Calculated properties

MgAg3Sn in Cmcm
functional: DFT (r2SCAN)
compression modulus: 78 GPa

Sr7CaBi12O38 in R3
functional: r²SCANh
calculated E_g: 1.54 eV

tetragonal Y10C3Sb4 in I4/mmm
functional: DFT (r2SCAN)
mass per unit volume: 5.71 g cm⁻³
formation energy ΔE_cp relative to the most competing phases: 41 meV per atom
cohesive energy (E_coh): 5.23 eV per atom
total density of states (TDOS) at E_F: 0.62 per eV per atom

orthorhombic K2GeAs2 (110) surface in Ibam
functional: r²SCAN+rVV10
E_surf: 0.33 J/m2